DFT results

Crystal & Theory & Remark & Result \\
\hline
amorphous SiZnOx (Si:Zn = 66:34) & r2SCAN+rVV10 & a learned potential made the glass & material density 2.994 g/cc; Young's modulus of elasticity 62.1 GPa; average cation CN 3.96; average bond distance 1.737 angstrom; ΔEf -2.59 eV/atom \\
amorphous Si-Mg-B-O-N (cation ratio Si:Mg:B = 74:18:8, N/(N+O) = 0.15) & r2SCAN with HSE06's shift & a learned potential made the glass & calculated Tauc-plot optical bandgap 5.98 eV; RI at 633 nm 1.606 \\
amorphous TaSiZrOx (Ta:Si:Zr = 54:25:21) & DFT (r2SCAN) & a learned potential made the glass & ε(0) 13.6 \\
amorphous AlHfZrOx (Al:Hf:Zr = 54:30:16) & r2SCAN with HSE06's shift & a learned potential made the glass & calculated Tauc-plot optical bandgap 5.44 eV; RI at 633 nm 1.918 \\
amorphous In35Mg29Sn23Hf13 oxide & r2SCAN+rVV10 & a learned potential made the glass & material density 6.429 g/cc; Young's modulus of elasticity 126 GPa; average cation CN 5.63; average bond distance 2.101 angstrom; ΔEf -2.33 eV/atom \\
amorphous SiAlLaOx (Si:Al:La = 45:37:18) & DFT (r2SCAN) & a learned potential made the glass & ε(0) 8.97 \\
amorphous Al68Si21Hf11 oxide & r2SCAN+rVV10 & a learned potential made the glass & material density 3.745 g/cc; Young's modulus of elasticity 134 GPa; average cation CN 4.61; average bond distance 1.814 angstrom; ΔEf -3.21 eV/atom \\
amorphous Si54Ge19B15Zn12 oxide & DFT (r2SCAN) & a learned potential made the glass & ε(0) 4.89 \\
amorphous ZnAlOx (Zn:Al = 60:40) & r2SCAN with HSE06's shift & a learned potential made the glass & RI at 633 nm 1.834 \\
amorphous Ge–P–Te–Se (34 at.% Ge, 11 at.% P, 35 at.% Te and 20 at.% Se) & r2SCAN+rVV10 & a learned potential made the glass & material density 4.852 g/cc; Young's modulus of elasticity 23.1 GPa; average coordination number 2.79; average bond distance 2.530 angstrom; ΔEf 0.00154 eV/atom \\
amorphous SiAlCaOx (Si:Al:Ca = 66:28:6) & r2SCAN with HSE06's shift & a learned potential made the glass & calculated Tauc-plot optical bandgap 6.83 eV; RI at 633 nm 1.499 \\
amorphous Ta70Ti19Si11 oxide & r2SCAN+rVV10 & a learned potential made the glass & material density 6.318 g/cc; Young's modulus of elasticity 78.2 GPa; average cation CN 5.29; average bond distance 1.910 angstrom; ΔEf -3.05 eV/atom \\
amorphous Si–N–O (53 at.% Si, 39 at.% N and 8 at.% O, 2.788 g/cc) & r2SCAN with HSE06's shift & a learned potential made the glass; this method failed a lab check: refractive index & RI at 633 nm 2.735 \\
amorphous ZnInWSnOx (Zn:In:W:Sn = 64:17:14:5) & r2SCAN+rVV10 & a learned potential made the glass & material density 5.842 g/cc; Young's modulus of elasticity 100 GPa; average cation CN 4.72; average bond distance 2.006 angstrom; ΔEf -1.75 eV/atom \\
amorphous AlTaLaOx (Al:Ta:La = 59:34:7) & r2SCAN with HSE06's shift & a learned potential made the glass & calculated Tauc-plot optical bandgap 5.06 eV; RI at 633 nm 1.844 \\
amorphous SnGaHfOx (Sn:Ga:Hf = 70:16:14) & DFT (r2SCAN) & a learned potential made the glass & ε(0) 15.5 \\